DFT (PBE) predicts that Pb2SnNbO6 (P4/mmm) (at 9 GPa) has a V/N of 13.3 Å³/atom.
PBE+SOC predicts that a freestanding sheet of GeS has a CBM depth below vacuum of 3.37 eV.
DFT-LDA gives Ca2TiMnO6 (calcium titanium manganese oxide) (P4/mmm) (at 4 GPa) (remark: not the ground state) a V/N of 10.3 Å³/atom.
MACE-MPA-0 (machine-learned potential) gives LaBiFe2O6 (lanthanum bismuth iron oxide) (P4/mmm) a compression modulus of 176 GPa.